Simulation summary

crystal  space group  functional  result
BaIrAl2  Cmcm  DFT-r2SCAN  N(E_F) 0.40 per eV per atom
C5H10N2O5  C2/c  r2SCAN+rVV10  electron effective mass in a direction tilted 31 degrees from the perpendicular to the ab plane 3.2 m₀; m_e* (13° from [101]) 6.1 m₀; effective electron mass in the b direction 7.9 m₀
CsRbTl2Te2  P-3m1  DFT-HSE06  calculated minimum vertical gap between the valence and conduction bands 2.26 eV; calculated energy gap including spin-orbit interaction 1.44 eV; calculated smallest direct gap including spin–orbit coupling (SOC) 1.62 eV
CsK2ScCl6  R3  r2SCAN+rVV10  mean atomic volume 33.0 Å3/atom
MgAs2O6  P6_3/mcm  r2SCAN + spin-orbit coupling  spin splitting of the valence band 0.00 meV; k-linear spin-splitting coefficient of the valence band 0.00 eV Å; conduction-electron spin splitting 0.00 meV; conduction-band spin-splitting coefficient α 0.00 eV Å
GdLuCu2O2Te2  P4mm  DFT-r2SCAN  minimum Lu–O interatomic distance 2.22 Å; minimum Gd–O interatomic distance 2.29 Å; minimum Cu–Te interatomic distance 2.65 Å
C26H26N2S4  P1  r2SCAN+rVV10  m_e* 1.40 m₀
Y4CoCr3O12  P-1  r2SCAN+U  mean atomic volume 10.8 Å3/atom